compound & space group & case & method & result \\
\hline
orthorhombic MgGeN$_{2}$ & Pna2$_{1}$ & +2% (001) biaxial strain & vdW-DF-cx & average electron effective mass 0.23 m₀ \\
ordered Hf$_{0.75}$Zr$_{0.25}$N & C2/m & uniaxially strained by +3% along [010] & SCAN & average DOS within approximately ±0.2 eV of the Fermi level 0.305 states/eV per atom \\